DFT results

With HSE06, we obtain for a random alloy of SrSi0.375Ge0.625O3 (space group C2/c) a calculated band gap including spin-orbit coupling of 5.51 eV, a calculated min. direct gap of 5.64 eV and a calculated bowing constant of the band gap of 0.88 eV. With HSE06, we obtain for a substitutionally disordered alloy of SrZr$_{0.75}$Hf$_{0.25}$O$_{3}$ (space group #140) (remark: The cell didn't keep the structure that is given, since the atoms of one kind of site moved 0.36 Å together, so its values are those of a distorted form) a calculated band gap including spin-orbit coupling of 5.30 eV and a calculated min. direct gap of 5.60 eV.